We ran AM05 on YMnIr$_2$Al (I-4m2) (remark: not the ground state) and found that its density of states N(E) averaged over approximately E$_F$ ± 0.2 eV is 0.821 states/eV per atom, its spin polarisation near the Fermi level is 20.17 % and its largest on-site spin moment is 3.039 μB. We ran DFT-PBEsol on LiPbIrH$_6$ (F-43m) (remark: without LO-TO splitting) and found that its highest optical phonon frequency at Γ is 1981 1/cm.